Pt1 S1 Se1 [No. 156], P on the S site ($\mathrm{P_{S}}$) (site 3 of 4), 8.33% P-doped; r2SCAN+rVV10; unit-cell parameter a 3.654 Å; c-axis length 20.28 Å; average distance from the impurity site to the 3 nearest atoms 2.384 Å; per-atom volume change ΔV/V$_{0}$ -2.437 %
potassium dichloroiodate [No. 15]; sX-LDA; calculated energy band gap 2.9 eV
ordered Cd$_{0.25}$Zn$_{0.75}$O [No. 25], Ni on the Zn site ($\mathrm{Ni_{Zn}}$) (site 2 of 2), 1 in every 12 substituted; PBEsol (remark: doubtful: the moment doesn't fit the electron count, so bands are partly filled on this k-mesh); total magnetic moment per cell 2.319 μ_B; largest local magnetic moment (spin contribution) 1.546 μ_B
Ti2V4W3 [P-3m1], (11-20) surface, 8.7 Å film; HSE06; vacuum work function 4.8 eV